Computed values

Task: estimate the HSE06 hybrid DFT result for V_O near an interface of HfO<sub>2</sub>/SiO<sub>2</sub>/Si(001) (0.1 Å into the amorphous HfO2 from interface 3, the second interface of SiO2 with HfO2, at a site bonded to 2 Hf + 1 Si) (remark: one site in one model; one charge is only metastable; this method missed its lab check).
Answer: +1/0 trap level above the silicon valence band edge -0.97 eV, (+1/0) charge transition level below the CBM of Si 2.10 eV, Fermi level above the amorphous HfO<sub>2</sub> VBM at which charge states +1 and 0 have equal formation energy 2.24 eV, thermodynamic transition level (+1/0), energy below the conduction band minimum of amorphous HfO<sub>2</sub> 3.31 eV, Fermi level above the amorphous SiO<sub>2</sub> VBM at which charge states +1 and 0 have equal formation energy 2.88 eV and thermodynamic transition level (+1/0), energy below the conduction band minimum of amorphous SiO<sub>2</sub> 4.59 eV

Q: What does HISS give for H interstitial close to the Si(001)/Si<sub>2</sub>N<sub>2</sub>O interface (0.5 Å into the Si from interface 1, bonded to 1 Si at charge +1, bonded to 1 Si at charge -1) (remark: one site in one model; a metastable level in HSE06; not converged with the cell's size; the same calculation in HSE06 missed its lab check)?
A: The 0/-1 trap level above the silicon valence band edge is 0.71 eV.

Q: What does TASK give for a V_Si-2H complex near the Si<sub>4</sub>O<sub>5</sub>N<sub>2</sub>/Si(001) interface (1.0 Å into the Si from interface 1) (remark: one site in one model; one charge is only metastable; includes a wider rearrangement of the stack; the same calculation in HSE06 missed its lab check)?
A: The +2/0 trap level above the silicon valence band edge is -0.65 eV, the +1/0 trap level above the silicon valence band edge is -1.00 eV, the 0/-1 trap level above the silicon valence band edge is 1.82 eV and the 0/-2 trap level above the silicon valence band edge is 1.63 eV.

Q: What does HISS give for N_Si near the HfO<sub>2</sub>/Si(001) interface (1.8 Å into the Si from interface 1, the upper (001) face of Si against HfO2) (remark: one site in one model; one charge is only metastable; includes a wider rearrangement of the stack; the same calculation in HSE06 missed its lab check)?
A: The +1/-1 trap level above the silicon valence band edge is -0.25 eV, the 0/-1 trap level above the silicon valence band edge is -0.77 eV and the -1/-3 trap level above the silicon valence band edge is 2.11 eV.

Task: estimate the TASK result for V_O near the SiO<sub>2</sub>/Si(111) interface (2.2 Å into the amorphous SiO2 from interface 2, at a site bonded to 2 Si) (remark: one site in one model; one charge is only metastable; its rebonding leaves an atom further out short of a bond; the same calculation in HSE06 missed its lab check).
Answer: +2/0 trap level above the silicon valence band edge -0.66 eV